NbMo3 (space group P-1, #2) / SevenNet-0 (machine-learned potential) / B_0 236 GPa